LuNi4B (P6/mmm): calculated and measured properties

Lattice constant a. Calculations give 4.909 Å with DFT (PBE). Measurements give 4.934 Å (298 K).

Lattice constant c. Calculations give 6.924 Å with DFT (PBE). Experiment gives 6.918 Å (298 K).